| compound | symmetry | case | measured | functional | result |
|---|---|---|---|---|---|
| YBiSc2(BO3)4 | R-3 | - | - | r2SCAN | mass density 4.64 g/cc; E_compound − E_competing phases 5 meV atom⁻¹; E_coh 6.64 eV atom⁻¹ |
| SrTh2N3F | R-3m | - | - | r2SCAN+rVV10 | mass density 8.56 g/cc; E_compound − E_competing phases 24 meV atom⁻¹; E_coh 6.57 eV atom⁻¹ |
| Pb2Bi2Cu2O4TeSe | P4/nmm | - | - | r2SCAN+rVV10 | mass density 9.12 g/cc; E_compound − E_competing phases 21 meV atom⁻¹; E_coh 3.90 eV atom⁻¹ |
| Ti2TaC3 | Immm | - | - | r2SCAN | mass density 8.26 g/cc; E_compound − E_competing phases -4 meV atom⁻¹; E_coh 7.65 eV atom⁻¹; density of states at the Fermi energy 0.25 per eV per atom |
| rock-salt ZrC | Fm-3m | - | density = 6.56 g/cm³ (cubic, theoretical), cohesive energy = 7.86 eV per atom (NaCl-type) | r2SCAN | mass density 6.56 g/cc; E_coh 7.65 eV atom⁻¹; density of states at the Fermi energy 0.129 per eV per atom |
| Ga2Al2Ge4TeSe3 | R3m | - | - | r2SCAN | mass density 4.54 g/cc; E_compound − E_competing phases 26 meV atom⁻¹; E_coh 3.66 eV atom⁻¹ |
| ZrSi (zirconium monosilicide) | P21/c | spin polarization neglected | ZrSi (B27 orthorhombic, Pnma): density = 5.56 g/cm³ | r2SCAN | mass density 5.34 g/cc; E_coh 5.83 eV atom⁻¹; density of states at the Fermi energy 0.385 per eV per atom |
| Ta2W2Co2PbSn | I4/mmm | - | - | r2SCAN | mass density 13.55 g/cc; E_compound − E_competing phases 133 meV atom⁻¹; E_coh 5.94 eV atom⁻¹; density of states at the Fermi energy 0.33 per eV per atom |
| GeRuO3 | R-3 | no spin | - | r2SCAN+U+rVV10 | mass density 7.22 g/cc |
| BaThSbS | P4/nmm | - | - | LDA | mass density 7.16 g/cc; E_compound − E_competing phases 33 meV atom⁻¹; density of states at the Fermi energy 0.44 per eV per atom |
| TlCa5Ge9O24 | P1 | - | - | r2SCAN | mass density 5.20 g/cc; E_compound − E_competing phases 44 meV atom⁻¹; E_coh 5.16 eV atom⁻¹ |
| Sc3Ge2Sb | Pmmn | - | - | r2SCAN+rVV10 | mass density 5.31 g/cc; E_compound − E_competing phases 50 meV atom⁻¹; E_coh 4.87 eV atom⁻¹; density of states at the Fermi energy 0.40 per eV per atom |
| LiHf2N3 | Immm | - | - | r2SCAN | mass density 9.93 g/cc; E_compound − E_competing phases -103 meV atom⁻¹; E_coh 6.56 eV atom⁻¹ |
| ordered Hf5Ta0.5Nb0.5Si10As2 | P-1 | - | - | r2SCAN | mass density 8.19 g/cc; E_compound − E_competing phases 28 meV atom⁻¹; E_coh 5.68 eV atom⁻¹; density of states at the Fermi energy 0.16 per eV per atom |
| CdInP2 | P-4m2 | - | - | r2SCAN+rVV10 | mass density 4.77 g/cc; E_coh 2.81 eV atom⁻¹; density of states at the Fermi energy 0.458 per eV per atom |
| Sr3SnH2 | Cmcm | - | - | r2SCAN+rVV10 | mass density 3.98 g/cc; E_compound − E_competing phases 3 meV atom⁻¹; E_coh 3.05 eV atom⁻¹ |
| Sc3Mo8N16 | P2/m | - | - | r2SCAN | mass density 6.59 g/cc; E_compound − E_competing phases 93 meV atom⁻¹; E_coh 5.83 eV atom⁻¹; density of states at the Fermi energy 0.17 per eV per atom |
| Nb2S | P63/mmc | - | - | r2SCAN+D4 | mass density 7.19 g/cc; E_compound − E_competing phases 150 meV atom⁻¹; density of states at the Fermi energy 0.68 per eV per atom |
| CuAlS2 | P3m1 | - | CuAlS2 (chalcopyrite, I-42d): density = 3.47 g/cm³ | r2SCAN+rVV10 | mass density 3.94 g/cc; E_compound − E_competing phases 124 meV atom⁻¹; E_coh 4.35 eV atom⁻¹ |
| Fe2CoRu | Fm-3m | - | - | OFR2 | mass density 9.27 g/cc; density of states at the Fermi energy 0.45 per eV per atom |
| MoSn15Ge16Si31As | P1 | - | - | r2SCANh | mass density 4.32 g/cc; E_compound − E_competing phases 161 meV atom⁻¹ |
| Rb2ZnBeFeTe4 | I222 | - | - | r2SCAN+rVV10 | mass density 4.87 g/cc; E_compound − E_competing phases 61 meV atom⁻¹; E_coh 3.12 eV atom⁻¹ |
| V2O5 (vanadia) | I4/m | - | V2O5 (Pmmn): density = 3.352 g/cm³ (295.75 K, pyknometry) | r2SCAN+D4 | mass density 2.84 g/cc |
| La9Ta2PoO21 | C2/m | - | - | r2SCANh | mass density 7.10 g/cc; E_compound − E_competing phases 13 meV atom⁻¹ |